Relaxed structures from a DFT study of S on N's site at the perfect basal screw dislocation in AlN (P63mc)

They can include metastable forms and reference structures, such as a clean host or a free molecule. Learned potentials proposed many of the starting structures, and made any amorphous part.

The defect in the dipole's cell (Al288N287S, net moment 1 μB), relaxed in r2SCAN:
576
Lattice="16.2484 -14.9327 1.5532 16.1962 14.9327 -1.5536 0 0 12.4276" pbc="T T T"
N 22.729 7.181 -0.667
Al 10.14 7.742 -0.575
Al 20.935 7.775 -0.489
N 20.94 9.672 -0.46
N 20.932 4.723 -0.394
Al 11.945 5.274 -0.384
N 11.936 7.167 -0.428
N 17.327 7.183 -0.374
Al 15.533 7.767 -0.358
Al 11.944 10.232 -0.427
Al 17.329 10.256 -0.353
Al 20.91 2.828 -0.258
N 15.537 4.689 -0.287
Al 17.327 5.288 -0.308
N 15.536 9.661 -0.35
N 17.328 12.151 -0.279
N 11.926 2.188 -0.171
Al 15.536 12.738 -0.243
N 17.317 2.201 -0.15
Al 15.527 2.791 -0.149
N 15.56 -0.295 0.098
Al 11.956 0.287 0.148
Al 17.346 0.302 0.058
N 20.936 -0.292 0.184
N 3.777 2.2 0.189
Al 29.075 2.798 0.202
N 11.962 -2.798 0.348
Al 15.561 -2.194 0.25
N 10.199 -0.309 0.344
Al 20.961 -2.196 0.378
N 25.457 2.216 0.357
Al 10.177 -2.194 0.495
Al 22.631 0.433 0.503
Al 7.442 2.787 0.521
N 10.165 -5.266 0.617
N 22.735 -2.829 0.649
N 7.439 4.683 0.587
Al 25.464 5.294 0.602
Al 22.745 -4.725 0.667
Al 6.537 -4.669 0.924
Al 23.647 7.774 0.86
N 26.4 -5.298 0.974
N 6.524 -2.771 0.958
Al 23.7 2.845 1.008
N 23.677 4.721 0.955
Al 9.226 5.263 0.962
N 9.217 7.16 0.958
Al 26.411 -2.212 1.112
N 20.022 7.194 1.08
Al 12.838 7.761 1.134
N 12.843 9.653 1.134
Al 20.027 10.258 1.11
N 28.195 -2.806 1.23
Al 4.734 -2.198 1.173
N 9.178 2.185 1.234
N 12.845 4.684 1.195
Al 20.018 5.303 1.158
N 14.632 7.175 1.195
Al 18.227 7.775 1.171
N 18.232 9.669 1.19
Al 14.635 10.248 1.206
N 26.469 -0.32 1.336
Al 6.483 0.323 1.306
N 19.983 2.206 1.329
N 18.227 4.703 1.253
Al 14.635 5.28 1.25
N 14.635 12.143 1.293
Al 18.23 12.74 1.282
N 4.723 -0.302 1.379
N 14.62 2.194 1.419
Al 12.834 2.789 1.368
Al 18.204 2.805 1.381
N 31.788 -0.296 1.466
Al 1.127 0.301 1.476
Al 28.227 0.291 1.466
N 18.221 -0.298 1.65
Al 14.643 0.294 1.631
N 14.665 -12.735 1.686
Al 18.244 -12.137 1.706
N 12.868 -0.304 1.715
Al 19.984 0.314 1.657
N 28.171 2.193 1.747
N 18.256 -10.239 1.844
N 14.657 -2.79 1.819
Al 18.245 -2.199 1.82
Al 4.684 2.804 1.784
N 12.877 -10.241 1.923
Al 14.669 -9.651 1.858
Al 20.047 -9.647 1.933
N 14.659 -7.756 1.914
Al 18.252 -7.166 1.93
N 18.253 -5.272 1.914
Al 14.659 -4.684 1.908
N 20.037 -2.788 1.923
Al 12.866 -2.199 1.872
Al 9.222 0.27 1.891
N 6.438 2.175 1.942
Al 26.4 2.81 1.921
N 20.046 -7.756 2.02
Al 12.865 -7.165 1.986
N 12.866 -5.274 1.994
Al 20.046 -4.685 1.991
N 23.729 -0.313 2.012
N 9.239 -2.776 2.094
N 26.386 4.694 2.114
Al 6.505 5.264 2.132
N 9.248 -7.745 2.166
N 23.682 -5.284 2.231
Al 9.251 -4.675 2.187
Al 23.68 -2.207 2.201
Al 23.673 -7.184 2.254
N 22.725 7.193 2.436
N 7.457 -5.258 2.453
Al 25.475 -4.692 2.503
Al 7.457 -2.188 2.5
Al 22.725 5.302 2.508
Al 10.133 7.758 2.528
N 25.461 -2.791 2.609
N 22.651 2.157 2.636
N 10.156 4.677 2.559
Al 20.931 7.782 2.615
N 20.939 9.676 2.645
N 3.824 -2.78 2.727
N 7.504 -0.294 2.712
N 20.931 4.713 2.707
Al 11.942 5.278 2.723
N 11.929 7.173 2.678
N 17.325 7.185 2.732
Al 15.531 7.769 2.747
Al 11.933 10.241 2.68
Al 29.091 -2.202 2.818
Al 10.151 2.792 2.777
Al 20.894 2.815 2.833
N 15.531 4.691 2.817
Al 17.32 5.292 2.796
N 15.537 9.662 2.755
Al 17.33 10.256 2.753
N 17.329 12.151 2.826
Al 25.438 0.276 2.873
N 11.926 2.187 2.937
Al 15.538 12.739 2.861
N 2.033 -0.295 3.001
N 29.106 -0.307 2.999
Al 3.812 0.309 2.982
Al 30.884 0.295 3.042
N 17.296 2.202 2.953
Al 15.513 2.795 2.956
N 17.348 -12.734 3.238
N 15.53 -0.3 3.204
N 20.92 -0.301 3.242
Al 17.302 0.303 3.164
Al 15.56 -12.141 3.257
Al 11.956 0.286 3.255
N 3.777 2.199 3.296
Al 29.068 2.791 3.317
N 15.564 -10.244 3.398
Al 17.355 -9.65 3.406
N 17.339 -2.792 3.376
Al 15.549 -2.197 3.358
Al 22.687 0.313 3.388
N 25.392 2.195 3.434
N 20.956 -10.232 3.486
Al 11.977 -9.645 3.504
N 11.958 -7.751 3.548
N 17.351 -7.757 3.475
Al 15.557 -7.168 3.469
N 15.555 -5.274 3.464
Al 17.348 -4.686 3.457
N 11.963 -2.798 3.455
Al 20.94 -2.207 3.483
N 10.199 -0.309 3.451
Al 20.958 -7.174 3.588
N 20.964 -5.279 3.559
Al 11.962 -4.689 3.555
Al 10.177 -2.194 3.603
Al 7.443 2.784 3.628
Al 10.162 -7.161 3.706
N 10.165 -5.265 3.726
N 22.733 -2.778 3.734
N 7.44 4.678 3.693
Al 25.45 5.282 3.707
N 22.752 -7.771 3.776
Al 22.754 -4.678 3.753
Al 6.537 -4.668 4.032
N 23.657 4.708 4.033
Al 23.644 7.773 3.969
N 26.385 -5.276 4.071
N 6.525 -2.77 4.065
Al 23.643 2.821 4.057
Al 9.225 5.265 4.066
N 9.213 7.164 4.06
Al 26.39 -2.187 4.221
N 20.018 7.199 4.181
Al 12.838 7.762 4.238
N 12.845 9.653 4.233
Al 20.027 10.257 4.218
N 28.179 -2.798 4.339
Al 4.735 -2.198 4.281
N 9.179 2.182 4.342
N 12.845 4.684 4.301
Al 20.009 5.309 4.255
N 14.632 7.176 4.301
Al 18.224 7.778 4.277
N 18.232 9.671 4.296
Al 14.636 10.249 4.31
N 26.394 -0.303 4.418
Al 6.484 0.322 4.414
N 19.961 2.209 4.415
N 18.219 4.706 4.354
Al 14.634 5.281 4.358
N 14.639 12.144 4.396
Al 18.231 12.74 4.387
N 4.724 -0.302 4.486
N 14.619 2.195 4.53
Al 12.833 2.79 4.477
Al 18.187 2.809 4.479
N 31.794 -0.297 4.567
Al 1.129 0.301 4.58
Al 28.165 0.287 4.564
N 18.188 -0.301 4.73
Al 14.639 0.293 4.745
Al 19.947 0.313 4.702
N 14.659 -12.737 4.796
Al 18.245 -12.136 4.814
N 12.865 -0.305 4.826
N 28.14 2.192 4.849
N 14.654 -2.791 4.93
Al 18.237 -2.202 4.921
Al 4.684 2.804 4.891
N 12.875 -10.246 5.033
N 18.257 -10.238 4.952
Al 14.665 -9.653 4.967
Al 20.048 -9.645 5.039
N 14.657 -7.758 5.023
Al 18.249 -7.17 5.037
N 18.247 -5.279 5.021
Al 14.656 -4.686 5.017
N 20.02 -2.816 5.016
Al 12.864 -2.2 4.982
Al 9.223 0.269 4.999
Al 26.35 2.774 5.018
N 20.046 -7.752 5.125
Al 12.862 -7.169 5.096
N 12.864 -5.277 5.103
Al 20.043 -4.7 5.092
N 23.676 -0.281 5.059
N 6.439 2.175 5.05
N 9.239 -2.776 5.202
N 26.366 4.672 5.218
Al 6.505 5.263 5.234
N 9.242 -7.752 5.272
N 23.676 -5.27 5.327
Al 9.25 -4.675 5.295
Al 23.654 -2.176 5.315
Al 23.669 -7.173 5.354
N 22.725 7.181 5.541
N 7.456 -5.258 5.56
Al 25.467 -4.677 5.609
Al 7.457 -2.189 5.608
Al 22.719 5.28 5.608
Al 10.137 7.753 5.626
N 25.446 -2.771 5.726
N 22.62 2.274 5.663
N 10.157 4.676 5.664
Al 20.931 7.774 5.721
N 3.825 -2.781 5.834
N 7.505 -0.295 5.82
N 20.908 4.74 5.809
Al 11.943 5.276 5.83
N 11.933 7.17 5.784
N 17.327 7.186 5.839
N 20.938 9.671 5.752
Al 11.941 10.237 5.782
Al 29.095 -2.197 5.917
Al 10.152 2.791 5.883
Al 20.862 2.856 5.913
N 15.533 4.69 5.924
Al 17.322 5.292 5.905
Al 15.532 7.769 5.854
N 15.538 9.662 5.86
Al 17.33 10.257 5.86
N 17.33 12.152 5.933
Al 25.378 0.247 6.03
N 11.927 2.187 6.046
Al 15.538 12.739 5.965
N 2.034 -0.295 6.106
N 29.115 -0.302 6.076
Al 3.813 0.309 6.088
Al 30.886 0.297 6.134
N 17.305 2.201 6.064
Al 15.519 2.793 6.066
N 20.806 -0.344 6.242
N 17.347 -12.734 6.344
N 15.54 -0.298 6.315
Al 17.318 0.3 6.275
Al 22.504 0.439 6.275
Al 15.559 -12.14 6.363
Al 11.957 0.286 6.366
N 3.778 2.2 6.403
Al 29.057 2.795 6.411
N 15.564 -10.244 6.504
Al 17.355 -9.65 6.514
N 17.343 -2.787 6.488
Al 15.552 -2.196 6.467
N 20.956 -10.233 6.591
Al 11.96 -9.657 6.609
N 17.35 -7.757 6.584
Al 15.556 -7.167 6.577
N 15.556 -5.273 6.572
Al 17.35 -4.683 6.564
N 11.963 -2.799 6.565
Al 20.929 -2.217 6.566
N 10.2 -0.309 6.561
N 25.37 2.174 6.562
N 11.951 -7.759 6.654
Al 20.958 -7.173 6.696
N 20.961 -5.277 6.668
Al 11.96 -4.69 6.663
Al 10.177 -2.194 6.712
Al 7.443 2.786 6.735
Al 10.157 -7.166 6.812
N 10.163 -5.268 6.833
N 22.726 -2.772 6.846
N 7.44 4.682 6.801
Al 25.44 5.273 6.813
N 22.75 -7.773 6.877
Al 22.752 -4.673 6.851
Al 6.536 -4.671 7.14
N 23.651 4.697 7.142
Al 23.641 7.762 7.075
N 26.395 -5.285 7.163
N 6.524 -2.772 7.173
Al 23.621 2.798 7.154
Al 9.227 5.262 7.171
N 9.219 7.159 7.164
Al 26.415 -2.191 7.331
N 20.019 7.203 7.293
Al 12.841 7.757 7.344
N 12.849 9.648 7.339
Al 20.028 10.253 7.325
N 28.201 -2.807 7.44
Al 4.734 -2.199 7.388
N 9.179 2.185 7.448
N 12.848 4.682 7.408
Al 20.01 5.316 7.37
N 14.636 7.173 7.409
Al 18.225 7.778 7.386
N 18.231 9.671 7.404
Al 14.639 10.248 7.416
N 26.489 -0.31 7.499
Al 6.484 0.323 7.521
N 19.99 2.223 7.524
N 18.222 4.705 7.463
Al 14.639 5.278 7.466
N 14.645 12.142 7.503
Al 18.231 12.739 7.495
N 4.724 -0.302 7.593
Al 28.218 0.296 7.649
N 14.627 2.194 7.641
Al 12.839 2.788 7.585
Al 18.204 2.806 7.59
N 31.793 -0.295 7.667
Al 1.13 0.301 7.684
N 18.225 -0.291 7.847
Al 20.003 0.317 7.793
N 14.653 -12.735 7.898
Al 18.245 -12.136 7.92
N 12.873 -0.303 7.935
Al 14.65 0.294 7.857
N 14.658 -2.789 8.041
Al 18.248 -2.191 8.029
N 28.149 2.199 7.954
Al 4.685 2.805 7.998
N 12.869 -10.244 8.135
N 18.257 -10.239 8.059
Al 14.661 -9.652 8.071
Al 20.047 -9.647 8.144
N 14.656 -7.757 8.13
Al 18.251 -7.167 8.143
N 18.25 -5.273 8.127
Al 14.658 -4.685 8.125
N 20.033 -2.795 8.133
Al 12.867 -2.199 8.09
Al 9.223 0.271 8.107
Al 26.353 2.783 8.12
N 20.045 -7.757 8.229
Al 12.86 -7.171 8.2
N 12.865 -5.278 8.209
Al 20.044 -4.688 8.2
N 23.961 -0.408 8.249
N 6.439 2.176 8.157
N 9.238 -2.778 8.31
N 26.366 4.678 8.323
Al 6.506 5.268 8.344
N 9.24 -7.758 8.379
Al 23.674 -7.188 8.45
N 23.689 -5.291 8.417
Al 9.248 -4.678 8.402
Al 23.725 -2.228 8.427
N 7.454 -5.265 8.667
Al 25.491 -4.711 8.712
Al 7.457 -2.189 8.714
Al 22.732 5.26 8.728
N 22.729 7.169 8.654
Al 10.143 7.736 8.734
N 25.505 -2.831 8.837
N 10.157 4.679 8.773
Al 20.936 7.77 8.831
N 3.824 -2.783 8.941
N 7.505 -0.294 8.927
Al 22.545 0.467 8.904
N 22.669 2.324 8.856
N 20.915 4.739 8.922
Al 11.947 5.271 8.937
N 11.939 7.164 8.892
N 17.329 7.184 8.948
N 20.94 9.668 8.86
Al 11.949 10.229 8.888
Al 29.103 -2.202 9.02
Al 10.152 2.792 8.99
Al 20.884 2.856 9.041
N 15.538 4.688 9.034
Al 17.328 5.288 9.016
Al 15.534 7.766 8.962
N 15.537 9.661 8.969
Al 17.33 10.257 8.968
N 17.33 12.152 9.041
Al 25.512 0.25 9.093
Al 15.538 12.738 9.074
N 2.032 -0.295 9.213
N 29.131 -0.303 9.183
Al 3.812 0.31 9.195
Al 30.9 0.298 9.241
N 11.927 2.188 9.152
N 17.323 2.203 9.176
Al 15.531 2.791 9.176
N 17.346 -12.734 9.449
N 15.563 -0.294 9.426
N 20.921 -0.303 9.395
Al 17.351 0.303 9.389
Al 15.558 -12.139 9.465
Al 11.958 0.287 9.472
N 3.777 2.201 9.509
Al 29.067 2.799 9.513
N 15.564 -10.243 9.608
Al 17.355 -9.649 9.619
N 17.354 -2.779 9.598
Al 15.561 -2.193 9.575
N 20.958 -10.229 9.699
Al 11.96 -9.655 9.714
N 17.353 -7.754 9.69
Al 15.558 -7.165 9.682
N 15.562 -5.27 9.679
Al 17.355 -4.677 9.672
N 11.963 -2.798 9.671
Al 20.974 -2.202 9.671
N 10.201 -0.309 9.667
N 25.425 2.175 9.687
N 11.952 -7.757 9.761
Al 20.95 -7.182 9.801
N 20.95 -5.291 9.773
Al 11.96 -4.69 9.768
Al 10.177 -2.195 9.818
Al 7.443 2.788 9.842
Al 10.156 -7.167 9.916
N 10.163 -5.269 9.939
Al 22.743 -4.734 9.932
N 22.739 -2.855 9.926
N 7.44 4.684 9.908
Al 25.445 5.278 9.922
N 22.754 -7.762 9.986
Al 6.537 -4.671 10.246
Al 23.644 7.767 10.181
N 26.406 -5.308 10.278
N 6.524 -2.772 10.279
Al 23.665 2.764 10.339
N 23.667 4.683 10.28
Al 9.226 5.265 10.281
N 9.217 7.166 10.276
Al 26.427 -2.215 10.434
N 20.022 7.199 10.404
Al 20.028 10.254 10.432
N 28.211 -2.812 10.55
Al 4.734 -2.199 10.495
N 12.849 4.681 10.516
Al 20.019 5.31 10.484
N 14.636 7.173 10.516
Al 12.841 7.756 10.453
Al 18.227 7.777 10.493
N 12.847 9.648 10.452
N 18.231 9.67 10.511
Al 14.638 10.247 10.526
N 26.51 -0.324 10.64
Al 6.483 0.324 10.627
N 9.178 2.185 10.554
N 20.019 2.213 10.648
N 18.232 4.699 10.575
Al 14.639 5.278 10.573
N 14.643 12.142 10.613
Al 18.23 12.739 10.603
N 4.723 -0.302 10.7
N 14.627 2.194 10.744
Al 12.839 2.788 10.69
Al 18.226 2.798 10.705
N 31.792 -0.296 10.781
Al 1.13 0.301 10.794
Al 28.248 0.293 10.757
N 14.66 -12.734 11.004
Al 18.244 -12.137 11.026
N 12.874 -0.303 11.039
N 18.277 -0.284 10.965
Al 14.653 0.294 10.958
Al 20.08 0.317 10.951
N 14.66 -2.788 11.144
Al 18.267 -2.186 11.137
N 28.171 2.197 11.064
Al 4.684 2.805 11.105
N 12.873 -10.241 11.241
N 18.256 -10.24 11.165
Al 14.665 -9.65 11.176
N 14.658 -7.755 11.235
N 18.26 -5.266 11.234
Al 14.66 -4.683 11.23
N 20.061 -2.776 11.241
Al 12.868 -2.199 11.195
S 23.733 -0.273 11.187
Al 9.222 0.271 11.212
Al 26.397 2.824 11.21
Al 20.046 -9.648 11.253
N 20.045 -7.758 11.339
Al 12.863 -7.167 11.304
Al 18.253 -7.163 11.25
N 12.867 -5.275 11.314
Al 20.055 -4.679 11.309
N 6.438 2.176 11.263
N 9.238 -2.777 11.415
N 26.385 4.701 11.43
N 9.242 -7.755 11.486
N 23.684 -5.259 11.542
Al 9.249 -4.677 11.507
Al 23.692 -2.498 11.524
Al 6.505 5.268 11.451
Al 23.673 -7.178 11.566
N 7.455 -5.263 11.774
Al 25.511 -4.74 11.825
Al 7.456 -2.188 11.82
Al 22.735 5.281 11.833
N 25.501 -2.849 11.937
N 10.156 4.679 11.879
N 3.824 -2.782 12.048
N 7.504 -0.294 12.033
Al 29.101 -2.203 12.134
N 22.673 2.217 12.059
Al 10.151 2.792 12.096
Al 25.663 0.358 12.245
N 2.031 -0.295 12.322
N 29.121 -0.303 12.311
Al 3.811 0.309 12.303
Al 30.896 0.298 12.357
N 17.348 -12.735 12.557
Al 15.561 -12.139 12.573
N 15.565 -10.242 12.715
Al 17.356 -9.648 12.725
N 17.355 -2.782 12.696
N 20.958 -10.23 12.807
Al 11.976 -9.642 12.821
N 17.353 -7.753 12.795
Al 15.559 -7.165 12.788
N 15.562 -5.271 12.784
Al 17.355 -4.678 12.777
N 11.958 -7.749 12.868
Al 20.951 -7.179 12.909
N 20.955 -5.284 12.884
Al 11.961 -4.689 12.874
Al 10.161 -7.162 13.021
N 22.753 -7.761 13.093
